r²SCAN with semicore states predicts that an In atom (bonded to 6 O at 2.07 to 2.42 Å) in InGaZnO4 (amorphous, quench rate = 270 K/ps) (pristine, quenched model 3) (remark: such values missed their lab check, which had only other elements; a learned potential made the glass) has a quadrupole coupling C_Q of ¹¹⁵In of 243 MHz.
HSE06 on r²SCAN geometries predicts that an In atom (bonded to 5 O; to 6 O without the defect; 3.37 Å from the defect) at an O vacancy holding two H (charge +2; as one H on metal and a hydroxyl; the missing O was bonded to 2 In and 1 Zn; nearest metals In at 2.0 Å, In at 2.1 Å, Zn at 2.3 Å, In at 3.2 Å and Zn at 3.3 Å) in a-In–Ga–Zn–O with cation ratio In:Ga:Zn = 5:1:3 (remark: such values missed their lab check, which had only other elements; a learned potential made the glass) has a quadrupole coupling C_Q of ¹¹⁵In of 152 MHz.
r2SCAN predicts that an In atom (bonded to 6 O; 3.94 Å from the defect) at an O vacancy holding two H (charge 0; as two H on metals; the missing O was bonded to 4 In; nearest metals In at 1.9 Å, In at 2.4 Å, In at 2.6 Å, In at 3.5 Å and In at 3.6 Å) in amorphous In-Ga-Zn oxide (In:Ga:Zn = 2:1:1) (remark: such values missed their lab check, which had only other elements; a learned potential made the glass; includes a lasting rearrangement of the glass) has a quadrupole coupling C_Q of ¹¹⁵In of -155 MHz and a field-gradient asymmetry η of 0.44.
r2SCAN gives an In atom (bonded to 6 O; 2.94 Å from the defect) at interstitial H (charge +1; as a hydroxyl; nearest metals In at 2.9 Å, In at 2.9 Å, In at 2.9 Å, In at 3.1 Å and In at 3.1 Å) in amorphous In2O3 (remark: such values missed their lab check, which had only other elements; a learned potential made the glass) a quadrupole coupling C_Q of ¹¹⁵In of -247 MHz and a field-gradient asymmetry η of 0.19.